Computed values

Sc5Si6 (space group Cmmm) / r²SCAN / formation energy -0.76 eV/atom